compound	space group	system	functional	remark	result
AuAl2	Fm-3m	Mo on Al's site	PBEsol on r2SCAN geometries	not checked against measurements; a moment differs between the k-meshes; may not be converged with the cell's size	solution energy of Mo relative to bulk Mo and bulk Al 2.73 eV
TiN (titanium nitride)	Fm3̄m	substitutional Bi impurity at the Ti site	r²SCAN	not checked against measurements	solution energy of Bi relative to bulk Bi and bulk Ti 9.94 eV